When a 2D sheet of LaOAt is calculated with optPBE-vdW, the ionization energy is 6.16 eV.

We ran HSE06 on a Pb atom occupying an Al lattice site in LaPt3Al2 (P6/mmm) (1 out of 12) and found that its density of states within about 0.4 eV of the Fermi level is 0.303 states/eV per atom.

We ran r²SCAN on Ca2SnS2O2 (Pbam) and found that its volume is 18.1 Å³/atom.

When Sn substituting for Ti in CaTi2O4 (Cmcm) (1 in 12) is calculated with r²SCAN, the lattice constant a is 3.093 Å, the lattice constant b is 9.788 Å, the lattice constant c is 10.19 Å, the mean distance from the doped site to its 6 nearest neighbours is 2.303 Å and the change in volume per atom is 3.208 %.

We ran N12 on Co2Pd3(10-11) surface (R-3m) (9.2 Å thick) and found that its work function is 4.46 eV.

When BaW2O6 (P-31m) is calculated with r²SCAN, the lattice constant a is 5.424 Å, the lattice constant c is 5.485 Å, the density is 7.141 g/cm³, the mean distance to the nearest neighbour is 2.056 Å and the mean distance from W to its 6 nearest neighbours is 1.973 Å.

We ran TM on an In atom occupying a Si lattice site in ordered ZrSiTe0.5Se0.5 (P4mm) (1 out of 8) and found that its density of states within about 0.4 eV of the Fermi level is 0.250 states/eV per atom.

We ran HSE12s on IrRuRh3Pt2 (Cm) and found that its density of states within about 0.4 eV of the Fermi level is 0.858 states/eV per atom and its energy of mixing from Ru2Rh3Pt2 and Ir2Rh3Pt2 in the C2/m structure is -6.595 meV/atom.